First-principles data

According to DFT-r2SCAN, a (001) slab of tetragonal Al$_{6}$TaTi in P4/mmm, No. 123 has an E$_{surf}$ of 2.12 J m-2. According to DFT-r2SCAN, the (230) surface of AgCu2PS4 in Pmn21 (remark: perhaps lowered by a distortion) has an E$_{surf}$ of 0.29 J m-2. At the DFT-r2SCAN level, a (101) slab of orthorhombic RhMnGe in Pnma, No. 62 shows an E$_{surf}$ of 1.41 J m-2. At the DFT-r2SCAN level, a (10$\bar{1}$) slab of monoclinic Mo$_{2}$ScO$_{6}$ in P2$_{1}$/c, No. 14 shows an E$_{surf}$ of 1.02 J m-2. According to DFT-r2SCAN, the (101) surface of Mg2Si2As3P in C2 has an E$_{surf}$ of 0.79 J m-2. According to DFT-r2SCAN, a (021) slab of orthorhombic Ni$_{5}$ThSi$_{3}$ in Cmcm, No. 63 (NSP calculation) has an E$_{surf}$ of 2.06 J m-2. At the r2SCAN+rVV10 level, a (100) slab of cubic Bi$_{3}$La$_{4}$ in I$\bar{4}$3d, No. 220 shows an E$_{surf}$ of 0.90 J m-2. At the DFT-r2SCAN level, a (001) slab of orthorhombic NiCu$_{6}$Dy$_{2}$Ba$_{4}$O$_{15}$ in Amm2, No. 38 shows an E$_{surf}$ of 0.81 J m-2. According to DFT-r2SCAN, a (11$\bar{2}$0) slab of rhombohedral Co$_{2}$Fe$_{5}$ in R$\bar{3}$m, No. 166 has an E$_{surf}$ of 2.66 J m-2. At the DFT-r2SCAN level, the (010) surface of CrHf15O32 in Cm shows an E$_{surf}$ of 1.65 J m-2. At the DFT-r2SCAN level, a (221) slab of orthorhombic IrNb$_{2}$B$_{2}$ in Pnnm, No. 58 shows an E$_{surf}$ of 2.63 J m-2. At the r2SCAN+rVV10 level, a (100) slab of tetragonal AuLa$_{5}$Te$_{4}$ in I4/m, No. 87 shows an E$_{surf}$ of 0.83 J m-2.